BN (F-43m), vacancy of B next to interstitial H, charge -1, spin 1/2, about Cs symmetry, nucleus: B with 4 N at 1.53 to 1.58 Å, 1.53 Å from the atom with the most spin, mean of 2 alike / HSE06 (remark: in a test radical the isotropic part was over 25% off the all-electron value) / isotropic ¹¹B hyperfine coupling constant: -18.3 MHz / ¹¹B anisotropic hyperfine constant b (A∥ = a + 2b): 2.94 MHz